Crystal & Symmetry & Case & Theory & Result \\
\hline
Heusler Co$_2$GaHf & - & -2% uniaxial strain parallel to [111] & DFT (r2SCAN) & electronic density of states near the Fermi level (within about 0.2 eV) 0.325 states/eV per atom; average electron speed at the Fermi level 4.448 10⁵ m/s; spin polarization P close to the Fermi level 78.59 %; largest on-site spin moment 0.753 μ_B; strain-induced change in total energy 4.680 meV/atom; σ$_{uniaxial}$ (tensile > 0) -5.804 GPa \\
ordered Ta$_{0.5}$Nb$_{0.5}$Mo$_4$ & Cmmm & biaxial ε$_∥$ = -1%, (001) plane & DFT (LDA) & electronic density of states near the Fermi level (within about 0.2 eV) 0.493 states/eV per atom \\